First-principles data

monoclinic Zn2CdMgO4 [P2/m, monoclinic], neutral Cd on the Mg site, simulation box of 32 atoms by AM05 => calculated maximum gap around the Fermi energy 0.482 eV, calculated energy of the lowest unoccupied state relative to the highest occupied state 0.482 eV
rhombohedral MgCsH3 [R-3m, rhombohedral], substitutional Ca on the Mg site (site 1 of 2), dopant: Ca, 16.7% by rMGGAC => calculated maximum gap around the Fermi energy 3.063 eV, calculated energy of the lowest unoccupied state relative to the highest occupied state 3.063 eV
triclinic Re2STe3 [P-1, triclinic], substitutional Se on the S site, 1 of 6 replaced by optB86b-vdW => calculated maximum gap around the Fermi energy 0.381 eV, calculated energy of the lowest unoccupied state relative to the highest occupied state 0.381 eV
Ruddlesden-Popper dibarium stannate [I4/mmm, tetragonal], substitutional Sc on the Ba site, 1 of 10 replaced by DFT-HSE06 => calculated maximum gap around the Fermi energy 3.256 eV